HSE06 on r2SCAN geometries predicts that an O atom (bonded to 1 In, 1 Ga and 2 Zn; 3.32 Å from the defect) at an O vacancy (charge 0; the missing O was bonded to 1 In and 3 Zn; nearest metals Zn at 1.7 Å, Zn at 1.9 Å, In at 2.0 Å, Zn at 2.5 Å and Ga at 3.5 Å) in InGaZnO$_{4}$ in the amorphous phase (remark: such values missed their lab check; a learned potential made the glass; it may ionize in a larger cell) has a ¹⁷O quadrupole coupling constant (C_Q) of -2.39 MHz.